First-principles data

| crystal | symmetry | theory | result |
|---|---|---|---|
| Ti5Se4 | I4/m | DFT (r2SCAN) | Ti RMS displacement per axis at 0 K 0.043 angstrom; Se RMS displacement per axis at 0 K 0.039 angstrom |
| D022 titanium trialuminide | - | DFT (r2SCAN) | Ti RMS displacement per axis at 0 K 0.039 angstrom; Al RMS displacement per axis at 0 K 0.051 angstrom |
| Ba2EuTaO6 | R-3 | DFT (r2SCAN) | Ba RMS displacement per axis at 0 K 0.039 angstrom; Eu RMS displacement per axis at 0 K 0.030 angstrom; Ta RMS displacement per axis at 0 K 0.027 angstrom; O RMS displacement per axis at 0 K 0.066 angstrom |
| MgTiIn2 | P4/mmm | DFT (r2SCAN) | Mg RMS displacement per axis at 0 K 0.058 angstrom; Ti RMS displacement per axis at 0 K 0.047 angstrom; In RMS displacement per axis at 0 K 0.038 angstrom |
| Ca4PdO6 | R-3c | DFT (r2SCAN) | Ca RMS displacement per axis at 0 K 0.047 angstrom; Pd RMS displacement per axis at 0 K 0.029 angstrom; O RMS displacement per axis at 0 K 0.058 angstrom |
| Cs2S2O3·H2O | C2/m | DFT (r2SCAN) | Cs RMS displacement per axis at 0 K 0.050 angstrom; H RMS displacement per axis at 0 K 0.154 angstrom; S RMS displacement per axis at 0 K 0.057 angstrom; O RMS displacement per axis at 0 K 0.079 angstrom |
| Ba6N2Te3 | R-3c | r²SCAN+rVV10 | Ba RMS displacement per axis at 0 K 0.042 angstrom; N RMS displacement per axis at 0 K 0.069 angstrom; Te RMS displacement per axis at 0 K 0.043 angstrom |
| MnSc2O4 | Fd-3m | r²SCAN+U | Mn RMS displacement per axis at 0 K 0.043 angstrom; Sc RMS displacement per axis at 0 K 0.041 angstrom; O RMS displacement per axis at 0 K 0.053 angstrom |
| HoOF | R-3m | DFT (r2SCAN) | Ho RMS displacement per axis at 0 K 0.029 angstrom; O RMS displacement per axis at 0 K 0.052 angstrom; F RMS displacement per axis at 0 K 0.058 angstrom |
| rubidium fluorosulfite (RbSO2F) | P21/m | DFT (r2SCAN) | Rb RMS displacement per axis at 0 K 0.056 angstrom; S RMS displacement per axis at 0 K 0.060 angstrom; O RMS displacement per axis at 0 K 0.081 angstrom; F RMS displacement per axis at 0 K 0.088 angstrom |
| HfTi2Ni3PdAs4 | Pm | DFT (r2SCAN) | Hf RMS displacement per axis at 0 K 0.030 angstrom; Ti RMS displacement per axis at 0 K 0.042 angstrom; Ni RMS displacement per axis at 0 K 0.042 angstrom; Pd RMS displacement per axis at 0 K 0.037 angstrom; As RMS displacement per axis at 0 K 0.037 angstrom |
| MnTi2O5 | C2/c | r²SCAN+U | Mn RMS displacement per axis at 0 K 0.044 angstrom; Ti RMS displacement per axis at 0 K 0.040 angstrom; O RMS displacement per axis at 0 K 0.055 angstrom |